Simulation summary

r2SCAN+rVV10 on rev-vdW-DF2 geometries gives an ordered monolayer of the phosphonic acid C8H19O3P (R-PO(OH)2 → RPO3* + H2, R = octyl) on bare W(110) surface (4.72 molecules/nm², 1 per cell) (remark: not checked against measurements) a reaction energy per molecule (from the uncoated surface and the gas, negative if favourable) of -4.19 eV and a work function of the uncoated surface of 5.02 eV.

r2SCAN+rVV10 on rev-vdW-DF2 geometries gives an ordered monolayer of the amine C12H27N (R-NH2 → RNH2*, R = dodecyl) on bare (0001) surface of α-Al2O3 (2.56 molecules/nm², 1 per cell) (remark: not checked against measurements) a reaction energy per molecule (from the uncoated surface and the gas, negative if favourable) of -2.90 eV.

rev-vdW-DF2 predicts that an ordered monolayer of the carboxylic acid C19H38O2 (R-COOH → RCOO* + H*, R = octadecyl, H* on a surface anion) on unmodified ZrO2(-111) in the monoclinic phase (4.51 molecules/nm², 2 per cell) (remark: not checked against measurements) has a reaction energy per molecule (from the uncoated surface and the gas, negative if favourable) of -3.35 eV and a reaction energy per area (from the uncoated surface and the gas, negative if favourable) of -15.1 eV/nm².

optB88-vdW on rev-vdW-DF2 geometries predicts that an ordered monolayer of the phosphonic acid C6H6F9O3P (R-PO(OH)2 → RPO3H* + H*, R = 1H,1H,2H,2H-perfluorohexyl, H* on a surface anion) on clean (111) facet of Cu2O (1.61 molecules/nm², 1 per cell) (remark: not checked against measurements; a non-stoichiometric surface may be more stable; protons moved, so the layer isn't quite the equation's product; includes a rearrangement of the surface) has a reaction energy per molecule (from the uncoated surface and the gas, negative if favourable) of -3.03 eV.

optB88-vdW on rev-vdW-DF2 geometries gives an ordered monolayer of the phosphonic acid C11H25O4P (R-PO(OH)2 → RPO3H* + ½ H2, R = 11-hydroxyundecyl) on bare Mo(110) surface (4.77 molecules/nm², 1 per cell) (remark: not checked against measurements) a reaction energy per molecule (from the uncoated surface and the gas, negative if favourable) of -4.28 eV.

BEEF-vdW on rev-vdW-DF2 geometries predicts that an ordered monolayer of the amine C4H11N (R-NH2 → RNH2*, R = butyl) on unmodified WO3(001) in the monoclinic phase (1.84 molecules/nm², 1 per cell) (remark: not checked against measurements) has a reaction energy per molecule (from the uncoated surface and the gas, negative if favourable) of -1.29 eV.

rev-vdW-DF2 predicts that an ordered monolayer of the carboxylic acid C7H6O2 (R-COOH → RCOO* + ½ H2, R = phenyl) on bare Cu(111) surface (4.55 molecules/nm², 2 per cell) (remark: not checked against measurements) has a reaction energy per molecule (from the uncoated surface and the gas, negative if favourable) of -1.00 eV, a reaction energy per area (from the uncoated surface and the gas, negative if favourable) of -4.6 eV/nm² and a work function of the uncoated surface of 5.07 eV.

rev-vdW-DF2 predicts that an ordered monolayer of the phosphonic acid C11H25O3P (R-PO(OH)2 → RPO3H* + ½ H2, R = undecyl) on bare Co(0001) surface (4.76 molecules/nm², 1 per cell) (remark: not checked against measurements) has a reaction energy per molecule (from the uncoated surface and the gas, negative if favourable) of -2.57 eV, a reaction energy per area (from the uncoated surface and the gas, negative if favourable) of -12.2 eV/nm² and a work function of the uncoated surface of 5.23 eV.

rev-vdW-DF2 predicts that an ordered monolayer of the phosphonic acid C2H7O3P (R-PO(OH)2 → RPO3H* + H*, R = ethyl, H* on a surface anion) on unmodified HfO2(001) in the monoclinic phase (3.79 molecules/nm², 1 per cell) (remark: not checked against measurements) has a reaction energy per molecule (from the uncoated surface and the gas, negative if favourable) of -3.52 eV and a reaction energy per area (from the uncoated surface and the gas, negative if favourable) of -13.3 eV/nm².

rev-vdW-DF2 predicts that an ordered monolayer of the carboxylic acid C13H26O2 (R-COOH → RCOO* + ½ H2, R = dodecyl) on clean (100) facet of TiN (3.74 molecules/nm², 1 per cell) (remark: not checked against measurements) has a reaction energy per molecule (from the uncoated surface and the gas, negative if favourable) of -3.22 eV, a reaction energy per area (from the uncoated surface and the gas, negative if favourable) of -12.0 eV/nm² and a work function of the uncoated surface of 3.20 eV.

BEEF-vdW on rev-vdW-DF2 geometries gives an ordered monolayer of the thiol C6HF5S (R-SH → RS* + ½ H2, R = pentafluorophenyl) on bare Au(111) surface (2.75 molecules/nm², 1 per cell) (remark: not checked against measurements; without the metal adatoms that real thiolates bind; without the herringbone reconstruction) a reaction energy per molecule (from the uncoated surface and the gas, negative if favourable) of -0.31 eV.

rev-vdW-DF2 gives an ordered monolayer of the alkene C10H20 (Si-H* + R-CH=CH2 → Si-CH2CH2R*, R = octyl) on H-terminated Si(111) (one H per surface Si atom) (5.21 molecules/nm², 2 per cell) (remark: not checked against measurements) a reaction energy per molecule (from the uncoated surface and the gas, negative if favourable) of -1.48 eV and a reaction energy per area (from the uncoated surface and the gas, negative if favourable) of -7.7 eV/nm².